Li2TlI3 in P-4m2 | HISS | V/N: 34.4 Å³/atom
ScVFe2 in P4/mmm, (110) face, 10.3 Å thick | r2SCAN+rVV10 | theoretical bandgap: 0.00 eV
Au2GaSn2 in Cmc2_1 | r2SCAN+SOC (remark: doubtful: it includes the strain energy of another functional's geometry) | E_form: -0.12 eV/atom
BaSi2TeO8 in C2/m, Al substituting for Si, 1 in 6 | PBEsol+D3(BJ) (remark: doubtful) | theoretical max. energy gap near E_F: 2.445 eV
Rb2CdFCl3 in Immm, Na at the Rb position (Na_{Rb}), 1 in every 10 substituted | r2SCAN | substitutional energy: 0.80 eV
Al3Ga3P5As in P1 | HSE06 | theoretical bandgap: 2.16 eV
MnFeSi2 in P4/mmm, neutral Si-on-Fe antisite (Si_{Fe}), 32-atom host supercell | HSE12 (remark: doubtful: a missing or small moment may come from starting with too little spin, or none) | density of states N(E) averaged over approximately E_F ± 0.4 eV: 0.164 states/eV per atom
Sc2GaAl2N5 in R3m | HSE06 | theoretical max. energy gap near E_F: 2.250 eV | theoretical E_LUMO − E_HOMO: 2.250 eV